First-principles data

HfNb2O7 (Ima2) by r2SCAN+rVV10 → density ρ 6.47 g/cc, energy relative to competing phases 42 meV/atom, atomisation energy per atom 7.19 eV per atom